First-principles data

HBr on the Si-terminated (021) facet of TiSi₂ in the C49 structure (axis convention a < c < b) by RPBE//rev-vdW-DF2 (remark: the same calculation in rev-vdW-DF2 missed its lab check; some starts fell apart, so it may be short-lived) => adsorbate binding energy (negative = attractive) 0.01 eV
N₂O on fluorinated α-Al₂O₃(0001), bridging F density 15.3 × 10¹⁴ cm⁻², coverage 0.73 per nm², intact by r2SCAN+rVV10 (remark: not checked against measurements) => electronic adsorption energy ΔE_ads, exothermic negative -0.18 eV
AlMe2(OiPr) adsorbed on bare Ge(100), with buckled dimers (p(2×2)), coverage 0.78 per nm², intact by HSE06-D3//r2SCAN+rVV10 (remark: the same calculation in r2SCAN+rVV10 missed its lab check; counts from the monomer, though the vapour can be largely dimers) => electronic adsorption energy ΔE_ads, exothermic negative -2.14 eV
InMe3 adsorbed on α-cristobalite SiO2(101) with 4.9 F per nm², coverage 0.61 per nm², intact by ωB97M-V//r2SCAN+rVV10 (remark: not checked against measurements) => electronic adsorption energy ΔE_ads, exothermic negative -0.49 eV
AlI₃/Mo(111) by RPBE//rev-vdW-DF2 (remark: the same calculation in rev-vdW-DF2 missed its lab check) => adsorbate binding energy (negative = attractive) -3.38 eV, energy of formation from Al(s), HI(g) and H₂(g) -6.05 eV
H2O adsorbed on fluorinated monoclinic HfO2(-111), with 18.3 F per nm², coverage 0.76 per nm², intact by rev-vdW-DF2//r2SCAN+rVV10 (remark: not checked against measurements; the surface is metastable, as it has a lower form; a bond of the surface opens) => electronic adsorption energy ΔE_ads, exothermic negative -0.97 eV
PH3 adsorbed on diamond(100)-(2×1), with one H on each dimer atom, coverage 0.99 per nm², intact by ωB97M-V//r2SCAN+rVV10 (remark: not checked against measurements) => electronic adsorption energy ΔE_ads, exothermic negative -0.19 eV
CH₃C(CH₂)OH on Ni/Si-terminated NiSi(111) by rev-vdW-DF2 (remark: this method missed its lab check) => adsorbate binding energy (negative = attractive) -1.75 eV, energy of formation from CH₄(g), H₂O(g) and H₂(g) 1.59 eV
HCOOH on clean monoclinic ZrO₂(-111), coverage 0.75 per nm², intact by HSE06-D3//r2SCAN+rVV10 (remark: at best metastable, as a reacted form is lower in r2SCAN+rVV10) => electronic adsorption energy ΔE_ads, exothermic negative -1.61 eV
HBr adsorbed on Si(100)-(2×1), with one H on each dimer atom, coverage 0.85 per nm², intact by RPA+rSE@PBEsol//r2SCAN+rVV10 (remark: not checked against measurements) => electronic adsorption energy ΔE_ads, exothermic negative -0.17 eV
AlMe3 adsorbed on bare CoSi2(111), ending in a Si-Co-Si trilayer, coverage 0.91 per nm², intact by r2SCAN+rVV10 (remark: not checked against measurements; counts from the monomer, though the vapour can be largely dimers; at best metastable, as a reacted form is lower in r2SCAN+rVV10) => electronic adsorption energy ΔE_ads, exothermic negative -0.83 eV
adsorbed NH₃ on rutile TiO₂(110) after fluorination to 5.2 terminal plus 5.2 bridging F per nm², coverage 0.87 per nm², intact by rev-vdW-DF2//r2SCAN+rVV10 (remark: not checked against measurements; depends on the slab's thickness; the surface is metastable, as it has a lower form) => electronic adsorption energy ΔE_ads, exothermic negative -0.74 eV
SiFI₃/PtSi(011), Si-terminated, axes b < a < c by RPBE//rev-vdW-DF2 (remark: the same calculation in rev-vdW-DF2 missed its lab check; a pose with a barely broken bond is lower; some starts fell apart, so it may be short-lived) => adsorbate binding energy (negative = attractive) 0.31 eV, E_f (vs. HF(g), SiH₄(g), HI(g), H₂(g)) -2.50 eV
atomic F adsorbed on hydroxylated MgO(111), with 13.1 bridging OH per nm², coverage 1.09 per nm² by rev-vdW-DF2//r2SCAN+rVV10 (remark: not checked against measurements; a self-trapped state could be lower; the gap nearly closes, so it's sensitive to the cell and method; at best metastable, as a reacted form is lower in r2SCAN+rVV10) => electronic adsorption energy ΔE_ads, exothermic negative -2.59 eV, adsorption energy per half F₂ molecule consumed, free F₂ as reference -1.41 eV
Ru(tmm)(CO)3 adsorbed on Ru(10-11), tmm: trimethylenemethane by RPBE//rev-vdW-DF2 (remark: the same calculation in rev-vdW-DF2 missed its lab check) => adsorbate binding energy (negative = attractive) -1.70 eV, energy of formation from Ru(s), CH₄(g), H₂O(g) and H₂(g) 9.10 eV
TaF5 adsorbed on β-Si3N4(0001) with 6.0 NH2 and 6.0 NH per nm², coverage 0.67 per nm², intact by rev-vdW-DF2//r2SCAN+rVV10 (remark: not checked against measurements; counts from the monomer, though the vapour can be largely dimers) => electronic adsorption energy ΔE_ads, exothermic negative -1.66 eV